DFT results

With DFT-r2SCAN, we obtain for tetragonal Y12ScIn3 (P4/mmm) an electric field gradient Vzz at Sc of -1.70 ×10²¹ V/m², a ηQ(Sc) of 0.00, a Sc quadrupolar coupling magnitude of 9.03 MHz and a frequency of the uppermost Sc NQR line of 1.93 MHz.

With DFT-r2SCAN, we obtain for tetragonal Ba2Cu2TeSF2 (P4mm) a VB1–VB2 splitting of 0.00 eV.

Calculations on tetragonal Sr2Ir3AgGe4 (P-4m2) with DFT-r2SCAN yield an absorption cross section per unit volume of a small sphere in water from 400 to 700 nm of 29 μm²/μm³ and an absorption cross section per unit volume of a small sphere in water from 700 to 1350 nm of 4.6 μm²/μm³.

With r2SCAN+U, we obtain for monoclinic Tl2AlPu3O12 (C2/m) a Bader partial charge averaged over Tl sites of 0.87 e, a Bader partial charge averaged over Al sites of 2.60 e, a Bader partial charge averaged over Pu sites of 2.71 e and a Bader partial charge averaged over O sites of -1.04 e.

Calculations on tetragonal Rh2CuIn (P4/mmm) with DFT-r2SCAN yield an average imaginary part of the interband relative permittivity (800–2500 nm) of 28.

Calculations on monoclinic Mn2AsPO7 (Cm) with r2SCAN+U yield a phosphorus 3p occupation number per atom of 1.1, a band center ε_3p − E_VBM of occupied P states of -6.31 eV, an oxygen 2p occupation number per atom of 5.1 and a band center ε_2p − E_VBM of occupied O states of -4.00 eV.

With DFT-r2SCAN, we obtain for tetragonal La2Ir4InSn3 (P-4m2) a V/N of 21.9 A^3/atom.

Calculations on FeB-type YPt with DFT-r2SCAN yield an absorption cross section per unit volume of a small sphere in water from 400 to 700 nm of 15 μm²/μm³ and an absorption cross section per unit volume of a small sphere in water from 700 to 1350 nm of 7.1 μm²/μm³.

Calculations on Ca2Cu2Al (C2/c) with DFT-r2SCAN yield a L* value of 87, a colour parameter a* of -1, a color parameter b* of 3 and a CIELAB chroma C* of 4.

With DFT-r2SCAN, we obtain for monoclinic Nb2NiGe (P21/m) a bulk modulus B of 195 GPa.

With DFT-r2SCAN, we obtain for tetragonal ZrPtIn5 (P4/mmm) an imaginary part of the interband dielectric function at 0.5 eV of 57, an imaginary part of the interband dielectric function at 0.75 eV of 39, an imaginary part of the interband dielectric function at 1 eV of 29, an imaginary part of the interband dielectric function at 1.25 eV of 26, an imaginary part of the interband dielectric function at 1.5 eV of 26 and an imaginary part of the interband dielectric function at 2 eV of 21.

Calculations on pseudo-hollandite TlCr5Se8 with DFT-r2SCAN yield a CBM effective mass of 1.40 m0.